Calculations on diffusion of the Si self-interstitial along the coincidence interface of B20 CoSi(001) with Ru(0001) (matched at 5:15 surface cells, rotated by 11.6°, Ru strained by 2.5% and -1.4%) with r2SCAN (remark: this method missed its lab check; an idealized interface; the host has moments that may be an artifact; not relaxed in its magnetic state; the defect's lowest form includes an antisite, and might come apart; r2SCAN probably overstates its magnetism; the interface was relaxed in a higher electronic state) yield a minimum migration barrier over directions, relative to the bulk value of 1.09 eV.

Calculations on one impact of a neutral 25 eV Ar atom on α-quartz SiO2(0001) with 9.7 geminal silanols per nm², after 9.7 exchanges per nm² of OH for Cl (incident along the normal, aimed at a point 0.1 Å from the highest Si atom, on a line that passes 1.31 Å from Cl 1.5 Å above the top and 0.10 Å from Si at the top, slab at 0 K) with r²SCAN molecular dynamics (remark: not checked against measurements; one trajectory, not a mean) yield a KE of reflected Ar of 2.80 eV, a retained energy fraction of reflected Ar of 11.2 %, an angle of reflection θr of Ar relative to the normal of 30 degrees and an angle between the incident and final velocities of the scattered Ar of 150 degrees.

Calculations on a N-on-B antisite defect in hexagonal BN (net magnetization 1 μB (q = +1), 0 μB (q = 0)) with HISS + one-dimensional multiphonon theory with HSE06 coupling (remark: such values missed their lab check badly, and real capture can be far faster) yield a direct non-radiative multiphonon capture cross-section for holes at 300 K, defect initially in charge state 0 of 2.8e-20 cm².

With rev-vdW-DF2, we obtain for a bilayer of H-WSTe (S-W-Te from the bottom) on H-WSTe (Te-W-S from the bottom) in AbA BcB stacking (site order: bottom to top, uppercase = anion) (remark: not checked against measurements) a VBM relative to the vacuum level above of -3.839 eV and a CB edge position vs. top vacuum level of -3.403 eV.

With r²SCAN+rVV10, we obtain for one N2 molecule in amorphous phase of GeSe₂ (at the bottleneck of one simulation cell, centered 2.02 Å from the nearest atom of the unperturbed glass, shortest guest–host contact N···Se 3.01 Å) (remark: a learned potential made the glass) a length of the jump through the saddle point of 6.2 Å, a maximum net displacement of a glass atom in the jump over the barrier of 0.9 Å, a single-hop migration barrier from the shallower site (coarser settings) of 0.10 eV and an energy barrier for that single jump from its lower-energy side at coarser settings of 0.82 eV.

Calculations on one Cu atom coadsorbed with 0.25 monolayer of O on Rh(111) with RPBE (remark: the same calculation in r2SCAN+rVV10 missed its lab check on metal adatoms; the added element's arrangement is assumed) yield an Ead, free-atom reference (negative for exothermic adsorption) of -2.394 eV.

Calculations on a substitutional Cr dopant in Ge (neutral charge state, spin moment 2 μB, defect density 1×10²⁰ cm⁻³) with PBEsol (partly with r²SCAN force constants) + T-matrix and Boltzmann transport (remark: the same calculation in r2SCAN missed its lab check; leaves out scattering by the defect's spin or reorientation; from a small supercell, whose images affect the defect strongly; the host's gap nearly or wholly closes in this functional; sensitive to a small gap between the defect's levels) yield a phononic thermal conductivity kph at 200 K of 42.3 W/mK, a phononic thermal conductivity kph at 400 K of 23.6 W/mK and a phononic thermal conductivity kph at 600 K of 16.2 W/mK.

With r²SCAN+rVV10, we obtain for the etch step (*Si)2GeH2 → the surface without it + GeH2(g) (GeH2 leaving; once the site has reacted with 1 H2) on H-terminated Si₀.₅Ge₀.₅(100)-(2×1) with one H per dimer atom (at the Ge that starts bonded to H at 1.53, H at 1.54, Si at 2.39 and Si at 2.40 Å, whose 2.40 Å bond breaks, whose 2.39 Å bond breaks, 1.22 nm² cell) (remark: one random arrangement of the alloy) a zero-point vibrational energy correction to the reaction energy, products at infinite separation of -0.18 eV.

Calculations on Al(dmap)I adsorbed on Al/Cu-terminated η2-CuAl(001) (axes b < c < a) (dmap: 1-dimethylamino-2-propoxide) with r²SCAN+rVV10//rev-vdW-DF2 (remark: the same calculation in rev-vdW-DF2 missed its lab check) yield a formation energy referenced to solid Al and gaseous CH₄, H₂O, NH₃, HI and H₂ of 0.44 eV.

Calculations on anatase TiO₂(001) with 1.6 HF per nm² adsorbed on the clean surface (1.28 nm² slab cell) with r²SCAN+rVV10 (remark: a rebuilt layer, which a real surface needn't reach; the starting surface has a lower form) yield a number of cleaved back bonds in the supercell of 2.

Calculations on Ge substituting for Si in Pd₂Si (space group P-62m) (lowest-energy inequivalent site, rich limits bounded by the elemental phases or spontaneous vacancy formation, competing compounds not considered) with RPBE on r²SCAN geometries (remark: not checked against measurements) yield a heat of solution of bulk germanium at the Pd-rich limit of -1.63 eV and a heat of solution of bulk germanium at the Si-rich limit of 0.36 eV.

Calculations on a surface O atom (bonded to Ir, and to C of the adsorbate; 0.7 Å above the adsorbate-free surface's top heavy atom) beside reacted Co(CO)3(NO) (split into C2CoNO3 (on Ir) and CO (on Ir and O)) on Ir(111)-(2×2) with 0.25 ML of O in fcc sites (surface coverage 0.98 nm⁻²) with r²SCAN ΔSCF on r²SCAN+rVV10 geometries (remark: its lab check passed, but had no case like this; other products may be lower) yield a binding energy of the O 1s photoemission line (zero at the Fermi level, calibrated using one measured line) of 530.64 eV.

With r²SCAN+rVV10, we obtain for a free-standing graphene membrane with a 21.8° 5-7 tilt grain boundary and one Se atom (at the landing position) a largest harmonic wavenumber from the guest-only partial Hessian (sheet frozen) of 222 cm^-1, a 2nd highest harmonic vibrational frequency of the guest (sheet fixed) of 111 cm^-1 and a guest harmonic frequency ω (mode 3 in descending order, sheet held stationary) of 108 cm^-1.

Calculations on a Zn–Zr defect pair (Zn(Al)–Zr(Al)) in AlN (charge -1, spin 1/2, about Cs symmetry, nucleus: Al with 4 N at 1.82 to 1.90 Å, 3.14 Å from the atom with the most spin, mean of 2 alike) with HSE06 (remark: the isotropic part lacks core polarization) yield a principal ²⁷Al hyperfine coupling of smallest magnitude of 3.05 MHz, an intermediate-magnitude principal value of the ²⁷Al hyperfine tensor of 3.17 MHz and a largest-magnitude principal value of the ²⁷Al hyperfine tensor of 5.92 MHz.

With r2SCAN, we obtain for an O atom (bonded to 1 Ga and 3 Zn; 2.55 Å from the defect) (the higher in coupling of 2 such) at an O vacancy with one H 2.4 Å away (charge -1; as H on metal; the missing O was bonded to 4 Zn; the metals nearest to the vacant site are Zn at 1.6 Å, Zn at 1.6 Å, Zn at 1.8 Å, Zn at 2.3 Å and Zn at 3.2 Å) in amorphous gallium zinc oxide with an atomic Ga:Zn ratio of 1:5 (remark: such values missed their lab check; a learned potential made the glass; the structure isn't a minimum in HSE06; it may ionize in a larger cell; metals trap two of the electrons, and in HSE06 such forms are almost never as stable as charge +1) a ¹⁷O quadrupole coupling C_Q (eQV_zz/h) of 3.34 MHz and an electric field gradient asymmetry parameter of 0.60.

Calculations on the reaction O-TaCl4* + H2O → O-TaCl3(OH)* + HCl (co-reactant's ligand exchange; following O-H* + TaCl5 → O-TaCl4* + HCl; the grafted Ta is bonded to one O and two OH of the surface) on hydroxylated α-Al₂O₃(0001) (15.3 bridging OH nm⁻²) (A_cell = 1.37 nm²) with r²SCAN+rVV10 yield a ΔZPE (adsorbed reactants → transition state) of -0.01 eV, a ZPE correction to the TS energy (relative to separated reactants) of 0.09 eV, a ΔE_ZPE for reactant adsorption before reaction of 0.09 eV and a ZPE correction to the reaction energy from separated reactants to separated products of -0.06 eV.

With r²SCAN ΔSCF, we obtain for a Zn atom (with a share of the trapped electrons; neighbours O at 1.88, 1.97 and 2.13 Å; nearest metal In at 2.50 Å; 1.91 Å from the defect) at an O vacancy with one H 3.4 Å away (charge -1; as H on metal; the missing O was bonded to 4 Zn; the metals nearest to the vacant site are In at 1.8 Å, Zn at 1.9 Å, Zn at 1.9 Å, Zn at 2.7 Å and Zn at 3.1 Å) in amorphous indium zinc oxide with an atomic In:Zn ratio of 1:3 (remark: not checked against measurements; a learned potential made the glass; it may ionize in a larger cell; metals trap two of the electrons, and in HSE06 such forms are almost never as stable as charge +1; without the cell's charged background, about 0.2 eV higher per unit of positive charge) an EB(Zn 2p) − ⟨EB(Zn 2p, defect-free film)⟩ of 0.07 eV.

Calculations on a C atom (in C2H5Zn; bonded to 3 H and C) of the adsorbed product of the step ZnEt2 → ZnEt* + Et* on bare Co(0001) slab (surface coverage 1.19 nm⁻²) with RPBE ΔSCF on r²SCAN+rVV10 geometries (remark: not checked against measurements; the product may have lower forms; the hole is probably overscreened in this small cell; a charge-transfer final state, so the main line may lie higher) yield a ΔBE (C 1s, adsorbate-free surface WF added) vs. C bonded to 3 H and C in DEZn gas of -0.97 eV.

Calculations on the gas-phase dissociative electron attachment e⁻ + Se(NHMe)(NEtMe) → Se(NEtMe)⁻ + NHMe with PBE0-D3(BJ)//ωB97X-D3(BJ) (remark: not checked against measurements) yield a 0 K thermochemical threshold energy of 0.56 eV.

Calculations on an O atom (bonded to 3 In and 1 Ga; 2.79 Å from the defect) at an O vacancy with one H 2.8 Å away (charge -1; as H on metal; the missing O was bonded to 2 In and 2 Ga; the metals nearest to the vacant site are In at 1.8 Å, Ga at 1.9 Å, In at 2.2 Å, Ga at 2.5 Å and Ga at 3.6 Å) in amorphous indium gallium oxide with an atomic In:Ga ratio of 2:1 with r2SCAN (remark: such values missed their lab check; a learned potential made the glass; metals trap two of the electrons, and in HSE06 such forms are almost never as stable as charge +1; includes a lasting rearrangement of the glass) yield a ¹⁷O quadrupole coupling C_Q (eQV_zz/h) of -2.66 MHz and an electric field gradient asymmetry parameter of 0.65.

With r2SCAN, we obtain for Cu on Ga's site in zinc-blende GaSb (space group F-43m) (in its lowest form at each charge) (remark: not checked against measurements) a relaxation volume at charge -1, Fermi level at the top of the valence band of -9.3 Å³, an Ω_rel for q = -1 with EF at the conduction-band minimum of -31.9 Å³, a strain derivative of the defect formation energy, dE_f/dε, for biaxial tension in the (001) plane, q = -1, EF at the VBM of 36 meV/%, a strain derivative of the defect formation energy for uniaxial stress along [110] (tensile strain positive), charge state -1, EF at the VBM, minimum over defect orientations of -5 meV/% and a maximum strain derivative of the defect formation energy over orientations, uniaxial tension along [110], charge state -1, Fermi level at the VBM of 39 meV/%.

With rev-vdW-DF2, we obtain for NiCp2 adsorbed on bare RuAl(110) (undissociated, 1.00 molecules/nm²) (remark: the same calculation in r2SCAN+rVV10 missed its lab check; partly dissociated, with a bond stretched by over 18%) an Ead (negative values indicate attraction to the surface) of -3.54 eV.

Calculations on aqueous-phase scission of the scandium–nitrogen bond in ScCl₂(H₂O)-NHSc(OH)₂(H₂O) (a molecular model for ScN) by HF (microsolvated by 3 extra waters, 1 mol/L etchant, metal binds the entering ligand first) with ωB97M-V/SMD//B3LYP-D4 (remark: this method missed its lab check; the change with temperature is unreliable; the metal has fewer neighbors than in many solids, so may react far more easily than its film; the metal may hold too few waters; ωB97M-V's barriers on metals are below measured ones; forms with a further bridge, which can be much lower, were left out) yield a largest free energy barrier at 80 °C measured from the reactants or any preceding minimum of 74.2 kJ/mol and a per-bond log10 TST rate (rate in s⁻¹) for 1 M etchant at T = 80 °C of 1.9.

With PBEsol ΔSCF on HSE06 geometries, we obtain for an O atom (bonded to 1 N at 1.31 Å and 2 In at 2.26 to 2.34 Å; bonded to the added N; 1.7 Å into the amorphous In2O3 from the interface) at an O vacancy with 2 N in place of 2 O beside it (charge +5; spin moment 1 μB; 0.7 Å into the amorphous In2O3 from the interface) in a stack of a-HfO₂-coated a-In₂O₃ (remark: atoms' shifts narrowly missed their lab check; one small model of the interface; includes a wider rearrangement of the stack; an unsure alignment; atoms move off their sites; the defect has rebonded away from its first site) an O 1s ΔBE, initial-state part (with defect minus without, same atom) of 1.35 eV and a contribution of final-state screening to the oxygen 1s XPS shift compared with the same atom without the defect of 0.46 eV.